DFT results

DFT-HSE06 run on CsZn₂(BO₃)Cl₂ (space group R32, #155) finished: theoretical min. direct gap = 5.96 eV, theoretical band gap with SOC = 5.57 eV, density = 3.11 g/cm^3, E_hull (compound itself excluded from the hull) = -17 meV per atom
r2SCAN+rVV10 run on CdZn₂Te₃ (space group Cc, #9) finished: ionisation energy of a hydrogen-like donor = 13.4 meV, effective donor Bohr radius a_D = 51.1 Å, static dielectric constant for point-charge screening = 10.5
r2SCAN+D4 run on ordered ZrSe₁.₅S₁.₅ (space group Pm, #6), (001) slab finished: surface energy = 0.12 J/m²
DFT-HSE06 run on Ag₂CdSiTe₂Se₂ (space group C2, #5) finished: theoretical min. direct gap = 1.33 eV
DFT-PBEsol run on Ni₄Ga₃Ge (space group R3, #146) finished: electrical resistivity at 300 K = 12.8 μΩ-cm
DFT-r2SCAN run on Mn₃Co₃Ga₂ (space group Pmmm, #47) finished: current spin polarisation (positive for majority spin) = 65 %, smallest unscreened plasma frequency for any polarisation direction = 3.79 eV, intraband plasma frequency maximised over crystal directions = 4.20 eV, resistivity × mean free path (ρλ) = 14.3 10⁻¹⁶ Ω m², resistivity × electron MFP, best axis = 13.2 10⁻¹⁶ Ω m², product of bulk resistivity and mean free path along the least favourable axis = 15.3 10⁻¹⁶ Ω m²
r2SCAN+rVV10 run on ThTaGe₂ (space group Pnma, #62), (112) slab finished: work function = 4.08 eV
DFT-r2SCAN run on Zr63Ni (space group Im-3m), no spin finished: volume = 23.0 A^3/atom
DFT-HSE06 run on BeGeAsP (space group Cc, #9) finished: theoretical min. direct gap = 1.71 eV, density = 4.21 g/cm^3, E_hull (compound itself excluded from the hull) = 4 meV per atom
DFT-r2SCAN run on ScWSi (space group P6̄2m, #189), (101̄0) slab finished: work function = 3.52 eV
r2SCAN+rVV10 run on Li₁₃Mg₃ (space group Amm2, #38) finished: shear modulus = 7 GPa, Young's modulus E = 19 GPa
DFT-r2SCAN run on ZrNb2C3 (space group P-3m1) finished: density = 7.34 g/cm^3, E_hull (compound itself excluded from the hull) = 6 meV per atom, cohesive energy E_c = 7.68 eV/atom, N(E_F) = 0.28 per eV per atom
r2SCAN+rVV10 run on YPd₃Al₂ (space group P6₃/mmc, #194) finished: bulk modulus K = 131 GPa
r2SCAN+rVV10 run on BS (space group R3m, #160), (011̄8) slab (remark: may be polar) finished: surface energy = 1.01 J/m²
DFT-r2SCAN run on Pd₆Cu₇ (space group P6₃/mmc, #194) finished: density = 10.56 g/cm^3, E_hull (compound itself excluded from the hull) = 28 meV per atom, cohesive energy E_c = 4.08 eV/atom, N(E_F) = 0.34 per eV per atom
DFT-r2SCAN run on HfTeO₅ (space group C2/c, #15) finished: depth of the hole polaron level = 1.72 eV, hole self-trapping energy = 0.47 eV